Computed values

We ran r2SCAN ΔSCF on r2SCAN+rVV10 geometries on a surface Ru atom (bonded to 6 Al and 4 Ru, and to C and Si of the adsorbate; 0.2 Å above the adsorbate-free surface's top heavy atom) beside reacted SiMe3Cl (split into C2H6Si (on Ru), CH3 (on Ru) and Cl (on Al and Ru)) on clean RuAl(110) (coverage 1.00 per nm²) (remark: its lab check passed, but had no case like this; other products may be lower) and found that its XPS chemical shift of Ru 3d5/2 from the substrate component is 0.46 eV, its initial-state component of the Ru 3d5/2 binding energy shift with respect to the substrate line is 0.42 eV and its screening component of the substrate-referenced ruthenium 3d5/2 binding-energy shift is 0.04 eV.